First-principles data

Within r2SCAN, InCa₂Si₂ in #127 is found to have an average atomic basin volume of calcium from Bader analysis of 14.4 Å^3, an average atomic basin volume of indium from Bader analysis of 30.3 Å^3 and an average atomic basin volume of silicon from Bader analysis of 28.3 Å^3. RuBi₂O₅ in #14 was studied in r2SCAN, where its average atomic basin volume of bismuth from Bader analysis equals 19.8 Å^3, its average atomic basin volume of ruthenium from Bader analysis equals 11.1 Å^3 and its average atomic basin volume of oxygen from Bader analysis equals 13.5 Å^3. LuTiGe in P4/nmm was studied in r2SCAN, where its average atomic basin volume of lutetium from Bader analysis equals 16.4 Å^3, its average atomic basin volume of titanium from Bader analysis equals 14.2 Å^3 and its average atomic basin volume of germanium from Bader analysis equals 29.1 Å^3. Within r2SCAN, Ag₂PdMg₃ in #164 is found to have an average atomic basin volume of magnesium from Bader analysis of 6.0 Å^3, an average atomic basin volume of palladium from Bader analysis of 29.5 Å^3 and an average atomic basin volume of silver from Bader analysis of 27.9 Å^3.